LDA predicts that an ultrathin sheet of SnSO4 (Pnma, orthorhombic) (2L) has an electron affinity χ of 4.25 eV.